With rev-vdW-DF2, we obtain for InGaTe2 (P3m1) a volume per atom of 33.3 Å^3/atom. Calculations on CsNaZnS2 (No. 15) (+3% uniaxial strain along [100], other dimensions held) with r²SCAN yield a conduction-band effective mass of 0.28 mₑ. Calculations on Fe3Co2Ni7 (No. 5) (-1% biaxial strain in the (001) plane) with PET-OMat-S (machine-learned potential) yield a volume per atom of 10.8 Å^3/atom. Calculations on Ta2Co2Al (No. 127) (+3% biaxial strain in the (001) plane) with MS-B86bl yield a mean in-plane stress (negative in compression) of 7.225 GPa. With r²SCAN, we obtain for NbW5Mo (No. 42) (+1.5% biaxial strain in the (001) plane) a density of electronic states g(E) within roughly 0.2 eV on either side of the Fermi level of 0.399 states/eV per atom, an E(ε) − E(0) of 10.74 meV per atom and a mean in-plane stress (negative in compression) of 6.941 GPa. Calculations on AlGa3AsSb3 (P3m1) with AM05 yield a density of electronic states g(E) within roughly 0.2 eV on either side of the Fermi level of 0.035 states/eV per atom. Calculations on CsIBr6 (No. 2) (started as P-1) with LAK (remark: doubtful: it includes the strain energy of another functional's geometry) yield a ΔH_f of -0.80 eV per atom. With SevenNet-l3i5 (machine-learned potential), we obtain for CuInOTe (P4/nmm) (remark: without LO-TO splitting) a highest optical phonon frequency at Γ of 461 cm⁻¹. Calculations on Sr8SnPbO12 (No. 148) (+1% uniaxial strain along [11-20]) with r²SCAN yield a c-axis length of 12.10 Å, a volumetric mass density of 5.780 g/cc, an average nearest-neighbour interatomic distance of 2.292 Å, a minimum first-shell distance around Sr of 2.481 Å, a distance from strontium to the furthest atom in its first coordination sphere of 2.968 Å and a ⟨ε_⊥⟩ of -0.276 %. Calculations on TiAu3 (No. 59) with PET-OMat-S (machine-learned potential) yield a shear modulus (VRH average) of 51.85 GPa, a modulus of elasticity (Hill average) of 139.0 GPa, a Voigt-Reuss-Hill Poisson ratio ν_VRH of 0.341, a longitudinal sound speed in the polycrystalline material of 3.732 km s⁻¹, a shear sound speed (polycrystalline) of 1.835 km s⁻¹ and a Θ_D (elastic) of 237.5 K. With HSE06, we obtain for NaSnF2Br (No. 11) (on the lattice of NaSnF2Cl) a calculated E_g^dir of 4.182 eV and a directional harmonic mean hole mass ⟨1/m_h*⟩⁻¹ of 1.162 mₑ. With r²SCAN, we obtain for ordered In0.25Ga0.75N (No. 160) (+1.5% shear strain between [0001] and [1-100]) an average nearest-neighbour interatomic distance of 1.962 Å, a minimum first-shell distance around In of 2.084 Å and a distance from indium to the furthest atom in its first coordination sphere of 2.173 Å. With r2SCAN+rVV10, we obtain for Ti3Pt12Cu (P4/mmm) a ΔH_f of -0.76 eV per atom. Calculations on Tl2LiAlH6 (No. 225) with DSH yield a calculated E_g^dir of 2.748 eV and an optical transition energy (median) of 6.020 eV. Calculations on CaCoNi2Ga4 (No. 166) with r²SCAN (remark: doubtful: it includes the strain energy of another functional's geometry) yield a ΔH_f of -0.38 eV per atom. Calculations on HfAgZn2 (No. 225) with RPA@r2SCAN yield a ΔH_f of -0.04 eV per atom. With AM05, we obtain for Pt2Ni2AgRu3 (I4mm) a density of electronic states g(E) within roughly 0.2 eV on either side of the Fermi level of 1.589 states/eV per atom. Calculations on ordered Ba2.5Sr0.5Ti2O7 (No. 38) (at 1.5 GPa) with r2SCAN-L yield a calculated E_g^dir of 2.046 eV. With HSE12s, we obtain for Fe7Co (No. 139) a density of electronic states g(E) within roughly 0.2 eV on either side of the Fermi level of 0.404 states/eV per atom, a spin polarization ratio near the Fermi energy of -53.75 % and a largest atomic spin magnetic moment of 3.118 Bohr magnetons. With LDA, we obtain for Ba4Fe (No. 221) (remark: doubtful) a longitudinal sound speed in the polycrystalline material of 2.399 km s⁻¹, a shear sound speed (polycrystalline) of 1.266 km s⁻¹ and a Θ_D (elastic) of 125.2 K. Calculations on Pd3Te8 (No. 148) (+1.6% uniaxial strain along [0001]) with r²SCAN yield a density of electronic states g(E) within roughly 0.4 eV on either side of the Fermi level of 0.512 states/eV per atom, an E(ε) − E(0) of 1.662 meV per atom and a uniaxial tensile stress (negative in compression) of 1.273 GPa. Calculations on SnS2 (R-3m) with BEEF-vdW yield a volume per atom of 25.5 Å^3/atom. With r²SCAN, we obtain for Li2HgSiS3Se (P1) a volume per atom of 21.7 Å^3/atom. Calculations on ordered Ta1.5Nb0.5O5 (No. 8) (+1.6% biaxial strain in the (001) plane, other dimensions held) with r²SCAN yield a calculated E_g^dir of 2.229 eV. With PBEsol, we obtain for La2OSeF2 (R-3m) a directional harmonic mean hole mass ⟨1/m_h*⟩⁻¹ of 1.168 mₑ. With r²SCAN, we obtain for MnFe4Ni3 (C2) a density of electronic states g(E) within roughly 0.2 eV on either side of the Fermi level of 0.703 states/eV per atom, a spin polarization ratio near the Fermi energy of -61.32 % and a largest atomic spin magnetic moment of 3.554 Bohr magnetons. With PET-OMAD-S (machine-learned potential), we obtain for Ga4Al2As3Bi3 (P3m1) (on the lattice of Ga4Al2As3Sb3) a shear modulus (VRH average) of 21.75 GPa, a modulus of elasticity (Hill average) of 58.27 GPa, an elastic stiffness constant C11 of 90.75 GPa, an elastic stiffness constant C12 of 43.19 GPa, an elastic stiffness constant C13 of 43.23 GPa and an elastic stiffness constant C33 of 105.4 GPa. Calculations on Nb4Ru4CN3 (No. 25) with r2SCAN+rVV10 yield a volume per atom of 12.0 Å^3/atom. With LDA, we obtain for CaMo2O4 (No. 141) (remark: doubtful: it includes the strain energy of another functional's geometry) a ΔH_f of -2.36 eV per atom. With r²SCAN, we obtain for Cs2HfO3 (No. 14) a minimum pair distance r_min around Hf sites of 1.897 Å. Calculations on Ti3In2 (R-3m) with PET-OMat-S (machine-learned potential) yield a shear modulus (VRH average) of 34.61 GPa, a modulus of elasticity (Hill average) of 92.60 GPa, an elastic stiffness constant C11 of 168.9 GPa, an elastic stiffness constant C12 of 77.46 GPa, an elastic stiffness constant C13 of 53.54 GPa and an elastic stiffness constant C33 of 153.8 GPa. Calculations on HfZrNi8As4 (Cmmm) (+2% biaxial strain in the (100) plane, other dimensions held) with r²SCAN yield a density of electronic states g(E) within roughly 0.4 eV on either side of the Fermi level of 0.729 states/eV per atom, an E(ε) − E(0) of 12.95 meV per atom and a mean in-plane stress (negative in compression) of 7.794 GPa.